First-principles data

r2SCAN meta-GGA gives Zn2SnO4 (P4122):Al_Zn 6.25%, 1.5×10²¹ cm⁻³ (neutral dopants in a periodic cell, adjacent to 6 O, pure-host r2SCAN lattice, point group 2 at the site) (remark: not checked against measurements) a mean nearest-neighbor distance of Al of 1.948 Å, a shortest nearest-neighbor distance of Al of 1.903 Å, a longest nearest-neighbor distance of Al of 2.004 Å, a displacement of Al from the lattice site of 0.07 Å, a mean nearest-neighbor distance of the replaced atom in the undoped host of 2.123 Å and a mean linear lattice strain if the cell were freed of -0.014 %.